{"compound": "C34H28O16", "space_group": "P-1, no. 2", "method": "r²SCAN+SOC", "hole-band spin splitting [meV]": 0.00, "linear-in-k valence-band spin-splitting parameter [eV Å]": 0.00, "spin splitting of the conduction band [meV]": 0.00, "conduction-band spin-splitting coefficient α [eV Å]": 0.00}
{"compound": "Sr4Ca3Sn3N2", "space_group": "Cmmm, no. 65", "method": "r2SCAN", "L* (CIELAB colour)": 69, "redness (a*)": -1, "b* coordinate in CIELAB colour space": 0.00, "C* value in CIELAB color space": 1}